| Compound | System | Functional | Remark | Result |
|---|---|---|---|---|
| (2×1)-reconstructed Ge(100) surface with each dimer atom capped by a single H | etch step (*Ge)2(*GeH)GeH + H2(g) → (*Ge)(*GeH)GeH2 + *GeH (H2 breaking the Ge-Ge back bond), computational cell spanning 1.28 nm² in the surface plane | rev-vdW-DF2//r2SCAN+rVV10 | r2SCAN+rVV10 missed its lab check on barriers | E$_{a}$ (from the adsorbed state) 2.21 eV; saddle-point energy relative to the separated-reactant asymptote 2.15 eV; backward activation energy E$_{a}$,b 1.33 eV; E$_{a}$,overall (largest value of later-state energy minus earlier-state energy) 2.21 eV |
| amorphous indium gallium zinc oxide with an atomic ratio of In:Ga:Zn = 2:3:1 | In atom (bonded to 6 O; 3.44 Å from the defect) at an O vacancy holding two H (charge 0; as two H on metals; the missing O was bonded to 2 In, 1 Ga and 1 Zn; nearest metals In at 1.8 Å, Ga at 2.1 Å, Zn at 2.4 Å, In at 2.4 Å and In at 3.4 Å) | LAK on r2SCAN geometries | such values missed their lab check, which had only other elements; a learned potential made the glass | ¹¹⁵In C_Q 137 MHz |
| Cu(NH$_{2}$)⁺ + F + 2e⁻ channel in electron ionization of gaseous CuF(NH$_{2}$) | - | r2SCAN-D4//ωB97X-D3(BJ) | not checked against measurements; the double hybrid and the other functionals disagree | 0 K thermochemical threshold energy 12.63 eV |
| the reaction acac* + CH3OH* → Hacac* + CH3O* on Ir(211) | Hacac: acetylacetone (enol), acac: acetylacetonate | harmonic transition-state theory on rev-vdW-DF2 | this method missed its lab check on barriers | 200 °C forward rate constant per site at unit coverages, log10(k/s⁻¹) 7.1; 300 °C forward rate constant per site at unit coverages, log10(k/s⁻¹) 8.0; 400 °C forward rate constant per site at unit coverages, log10(k/s⁻¹) 8.6; log10 of the reverse reaction rate per site in s⁻¹ at unit coverages and 300 °C 7.5 |